{"compound": "In23MoAs8Te24", "space_group": "Cm", "method": "r2SCAN+rVV10", "remark": "the magnetic order is undecided", "largest atomic moment [μB]": 1.75, "magnetisation [T]": 0.00, "lead of parallel spins over the best other order [meV per magnetic atom]": -2}
{"compound": "GaAl7Sb8(21-30) slab", "space_group": "P3m1", "method": "r²SCAN", "surface energy [J/m²]": 0.58}
{"compound": "InAlO3", "space_group": "Pna21", "system": "H interstitial", "method": "the study of a defect (r2SCAN, against HSE06's band edges)", "defect's formation energy in mid-gap, under the growth that favours it [eV]": -0.54}
{"compound": "CaHgMo2O8", "space_group": "P-1", "method": "r2SCAN+rVV10", "volume [Å³ per atom]": 12.8}